Simulation summary

- SrSc2HfO6 [R3]: HISS bulk modulus 163 GPa
- TiNbTa4C6 [C2/m]: PBEsol bulk modulus 327 GPa
- MgTl2Se4 [P-42m]: PBEsol bulk modulus 29 GPa
- ZnZr3N4 [I4/mmm]: PBEsol bulk modulus 247 GPa
- Ta2V2CN3 [P3m1]: MACE-MPA-0 (machine-learned potential) bulk modulus 303 GPa
- Pt2CuGa [Pmmm]: MACE-MPA-0 (machine-learned potential) bulk modulus 191 GPa
- SnGeIn2S5 [R3m]: rVV10 bulk modulus 40 GPa
- SrAuSn [P63/mmc]: PBEsol (remark: doubtful: it relaxed to a cell whose proportions differ from the given one's by over 8%) bulk modulus 43 GPa
- Ir6Cd3Al2Ga [Cmmm]: PET-OMat-S (machine-learned potential) bulk modulus 182 GPa
- CaSn3Te4 [Pm-3m]: PBEsol bulk modulus 47 GPa
- Mg2ZrO4 [C2/m]: r²SCAN bulk modulus 142 GPa
- GaAlSe3 [R3c]: r²SCAN bulk modulus 80 GPa